PBE gives hexagonal Dy5Ge3As [P63/mcm] a ΔE_f of -0.92 eV atom⁻¹.
PBE gives tetragonal BeUN2 [I-42d] a ΔE_f of -0.80 eV atom⁻¹.
r²SCAN predicts that RbPaSe3 [Pm-3m] has a ΔE_f of -1.62 eV atom⁻¹.
r2SCAN+rVV10 predicts that hexagonal Rb3AuTe [P63/m] has a ΔE_f of -0.82 eV atom⁻¹.
r2SCAN+rVV10 predicts that HgAl2Te4 [Cmce] has a ΔE_f of -0.41 eV atom⁻¹.
HSE06 gives tetragonal RbMnCrSe2 [I-4m2] a ΔE_f of -1.06 eV atom⁻¹.
r²SCAN predicts that tetragonal ScMgGe [I4/mmm] has a ΔE_f of -0.65 eV atom⁻¹.
PBE predicts that cubic Ca3YMg4 [Im-3m] (treated as non-magnetic) has a ΔE_f of -0.09 eV atom⁻¹.